Calculated properties

When Ni3AuCu2Bi2 in Amm2 (on the lattice of Ni3AuCu2Sn2) is calculated with r2SCAN meta-GGA, the mean distance to the nearest neighbour is 2.561 Å and the mean distance from the Bi site to its 12 nearest neighbours is 2.753 Å.
When Cu2HfSSe2 in C2/m (+2.4% uniaxial strain along [010], other dimensions held) is calculated with HSE06 hybrid DFT, the mean distance to the nearest neighbour is 2.412 Å, the shortest distance from Se to its first shell of neighbours is 2.416 Å and the longest distance from Se to its first shell of neighbours is 2.864 Å.
When trigonal intermetallic SrMgHg<sub>2</sub>In<sub>2</sub> in P-3m1 (lattice fixed to that of SrMgAg<sub>2</sub>In<sub>2</sub>) is calculated with r2SCAN meta-GGA, the mean distance to the nearest neighbour is 2.944 Å and the mean distance from the Hg site to its 7 nearest neighbours is 3.027 Å.
When monoclinic barium hafnium selenide Ba<sub>2</sub>HfSe<sub>4</sub> in P2<sub>1</sub>/m (+1.12% shear, axes [100] and [010]) is calculated with HSE06 hybrid DFT, the mean distance to the nearest neighbour is 2.712 Å, the shortest distance from Ba to its first shell of neighbours is 3.282 Å and the longest distance from Ba to its first shell of neighbours is 3.866 Å.
When Ti2Ta2Se7Te in Pm (on the lattice of Hf2Ta2Se7Te) is calculated with r2SCAN+D3(BJ), the mean distance to the nearest neighbour is 2.604 Å and the mean distance from the Ti site to its 6 nearest neighbours is 2.616 Å.
We ran r2SCAN meta-GGA on famatinite-type Cu<sub>3</sub>AsSe<sub>4</sub> (+3.6% shear, axes [100] and [001]) and found that its mean distance to the nearest neighbour is 2.387 Å, its shortest distance from Cu to its first shell of neighbours is 2.374 Å and its longest distance from Cu to its first shell of neighbours is 2.413 Å.
We ran HSE06 hybrid DFT on monoclinic zinc tungsten oxide (+2% axial strain along [001] at fixed cross-section) and found that its mean distance to the nearest neighbour is 1.877 Å, its shortest distance from O to its first shell of neighbours is 1.788 Å and its longest distance from O to its first shell of neighbours is 2.136 Å.
We ran HSE06 hybrid DFT on orthorhombic francium potassium manganese fluoride FrKMnF<sub>5</sub> in Pmmm (+1.8% shear, axes [001] and [100]) and found that its mean distance to the nearest neighbour is 2.185 Å, its shortest distance from Fr to its first shell of neighbours is 3.180 Å and its longest distance from Fr to its first shell of neighbours is 3.346 Å.
We ran r2SCAN meta-GGA on orthorhombic intermetallic MgCoCuZn in Pmmm (lattice fixed to that of MgRhCuZn) and found that its mean distance to the nearest neighbour is 2.643 Å and its mean distance from the Co site to its 12 nearest neighbours is 2.693 Å.
When purple plague (gold dialuminide) (+1.5% shear, axes [001] and [110]) is calculated with r2SCAN meta-GGA, the mean distance to the nearest neighbour is 2.595 Å, the shortest distance from Au to its first shell of neighbours is 2.595 Å and the longest distance from Au to its first shell of neighbours is 2.606 Å.
We ran r2SCAN meta-GGA on Cd4Sb2Se in I4/mmm (on the lattice of Cd4Sb2S) and found that its mean distance to the nearest neighbour is 2.645 Å and its mean distance from the Se site to its 6 nearest neighbours is 2.633 Å.
When In2Ga3As2Sb3 in R3m (on the lattice of In2Ga3P2Sb3) is calculated with r2SCAN meta-GGA, the mean distance to the nearest neighbour is 2.577 Å and the mean distance from the As site to its 4 nearest neighbours is 2.570 Å.
We ran r2SCAN meta-GGA on Pb3SSeTe in Imm2 (at the lattice parameters of Sn3SSeTe) and found that its mean distance to the nearest neighbour is 2.990 Å and its mean distance from the Pb site to its 6 nearest neighbours is 3.065 Å.
We ran r2SCAN+D3(BJ) on rhombohedral barium lead bromide BaPbBr in R-3m (lattice fixed to that of BaPbI) and found that its mean distance to the nearest neighbour is 3.204 Å and its mean distance from the Br site to its 3 nearest neighbours is 3.245 Å.
We ran DFT (PBEsol) on Mo5RhPt2 in P3m1 (on the lattice of Ru5RhPt2) and found that its mean distance to the nearest neighbour is 2.626 Å and its mean distance from the Mo site to its 12 nearest neighbours is 2.700 Å.
When cubic intermetallic Au<sub>12</sub>Zn<sub>3</sub>Cu in Im-3m (biaxially strained by +2.4% in the (001) plane, cell otherwise fixed) is calculated with r2SCAN meta-GGA, the mean distance to the nearest neighbour is 2.889 Å, the shortest distance from Cu to its first shell of neighbours is 2.890 Å and the longest distance from Cu to its first shell of neighbours is 2.914 Å.
When orthorhombic cobalt palladium silicide CoPdSi<sub>2</sub> in Pmc2<sub>1</sub> (lattice fixed to that of PtPdSi<sub>2</sub>) is calculated with r2SCAN meta-GGA, the mean distance to the nearest neighbour is 2.357 Å and the mean distance from the Co site to its 10 nearest neighbours is 2.618 Å.
We ran r2SCAN meta-GGA on Sc2Al3SiGe in P-1 (+4.5% biaxial strain in the (001) plane, other dimensions held) and found that its mean distance to the nearest neighbour is 2.643 Å, its shortest distance from Ge to its first shell of neighbours is 2.453 Å and its longest distance from Ge to its first shell of neighbours is 3.025 Å.
We ran r2SCAN meta-GGA on tetragonal chromium boride Cr<sub>5</sub>B<sub>3</sub> in I4/mcm (biaxially strained by +1.5% in the (001) plane, cell otherwise fixed) and found that its mean distance to the nearest neighbour is 2.097 Å, its shortest distance from B to its first shell of neighbours is 1.827 Å and its longest distance from B to its first shell of neighbours is 2.466 Å.
We ran HSE06 hybrid DFT on trigonal Li<sub>2</sub>TeF<sub>6</sub> in P-31m (ordered P-31m structure with 33% unlike-atom pairs) (remark: doubtful: two programs disagree under PBEsol) and found that its mean distance to the nearest neighbour is 2.128 Å and its lattice constant a is 5.931 Å.
When monoclinic intermetallic Pt<sub>2</sub>Co<sub>3</sub>Ni<sub>2</sub>Al<sub>7</sub> in P2/m (+3% shear, axes [010] and [100]) is calculated with DFT (PBEsol), the mean distance to the nearest neighbour is 2.457 Å, the shortest distance from Pt to its first shell of neighbours is 2.569 Å and the longest distance from Pt to its first shell of neighbours is 2.940 Å.
We ran r2SCAN meta-GGA on Ta12RhAuSb2 in Pmm2 (+1.6% biaxial strain in the (001) plane, other dimensions held) and found that its mean distance to the nearest neighbour is 2.688 Å, its shortest distance from Ta to its first shell of neighbours is 2.502 Å and its longest distance from Ta to its first shell of neighbours is 3.278 Å.
We ran HSE06+D3 on orthorhombic C<sub>8</sub>H<sub>10</sub> in Pbca (biaxially strained by -4.5% in the (100) plane, cell otherwise fixed) and found that its mean distance to the nearest neighbour is 1.099 Å, its shortest distance from C to its first shell of neighbours is 1.065 Å and its longest distance from C to its first shell of neighbours is 1.202 Å.
We ran r2SCAN meta-GGA on Zr2TiPd2Si3 in Cmc21 (on the lattice of Zr2TiCo2Si3) and found that its mean distance to the nearest neighbour is 2.424 Å and its mean distance from the Pd site to its 4 nearest neighbours is 2.375 Å.